| compound | system | theory | remark | log10(k/s⁻¹) from the adsorbed state at 400 °C |
|---|---|---|---|---|
| amorphous HfO2 surface with an OH density of 6.7 nm⁻² | reaction MoO2Cl2 → MoO2Cl* + Cl* at a full inhibitor layer of acetylacetone (enol) (bound by Hacac + OH* → C5H7O2* + H2O; 3.3 per nm²), less one molecule per cell,, surface cell area 1.19 nm², p = 10 Pa | transition-state theory on r²SCAN+rVV10 | not checked against measurements; from a constrained structure, not a true saddle; one patch of a glass that a learned potential made; the inhibitors move aside, over an unknown barrier; the top may be a constrained point on the way into the layer; the top of the way in, as none of the reaction's own was located; with estimated vibrations | 5.4 |